{"formula": "iPr-amd adsorbed on Al/Co-terminated CoAl(110)", "case": "iPr-amd: N,N'-diisopropylacetamidinate", "xc": "optB88-vdW//rev-vdW-DF2", "remark": "the same calculation in rev-vdW-DF2 missed its lab check", "formation energy referenced to gas-phase CH4, NH3 and H2 [eV]": 5.01}
{"formula": "BH2 adsorbed on Mo(110) with an Cl precoverage of 8.9 nm⁻²", "case": "1.12 nm² cell", "xc": "optB88-vdW//rev-vdW-DF2", "remark": "the same calculation in rev-vdW-DF2 missed its lab check on clean surfaces; the layer rearranges into a higher form than its reference, and a lower one may exist", "energy of formation from BH3(g) and H2(g) [eV]": -1.01, "change in adsorbate binding energy from the clean surface (positive = weakened, negative = strengthened) [eV]": 1.30}